{"compound": "MoSeTe", "space_group": "Pnma, No. 62", "system": "2D form, 1 layer", "method": "hybrid DFT (HSE06)", "calculated VBM–CBM gap [eV]": 1.7}
{"compound": "In4Ga4Se6TeS", "space_group": "Amm2, No. 38", "method": "DFT (LDA)", "calculated VBM–CBM gap [eV]": 0.0}
{"compound": "NaMnH4", "space_group": "Cmmm, No. 65", "method": "DFT-PBE", "calculated VBM–CBM gap [eV]": 0.0}
{"compound": "InGa3PSb3", "space_group": "R3m", "method": "DFT (r2SCAN)", "calculated VBM–CBM gap [eV]": 0.0}
{"compound": "BN", "space_group": "Fmm2, No. 42", "system": "2D form, 1 layer", "method": "HSE06@PBE", "calculated VBM–CBM gap [eV]": 5.7, "observed": "BN (hexagonal, P63/mmc): band gap 5.9 eV (monolayer, 298 K, approximate value)"}
{"compound": "orthorhombic PdSi", "system": "(010) surface, 5.2 Å film", "method": "revPBE", "calculated VBM–CBM gap [eV]": 0.0, "observed": "bulk PdSi (B31, Pnma): band gap 0 eV (a metal, no gap)"}
{"compound": "VMoN2", "space_group": "P-3m1", "system": "(10-10) surface, 9.6 Å film", "method": "r2SCAN+rVV10", "calculated VBM–CBM gap [eV]": 0.0}
{"compound": "SnO2", "space_group": "P3121, No. 152", "method": "PBE+D3(BJ)", "calculated VBM–CBM gap [eV]": 1.7, "observed": "SnO2 (tetragonal, P42/mnm): band gap 3.6 eV"}